When ScCoIr₂B₂ in Cccm is calculated with LAK (remark: doubtful: it includes the strain energy of another functional's geometry), the energy of mixing from ScIr3B2 and ScCo3B2 in the P6/mmm structure is -31.26 meV/atom.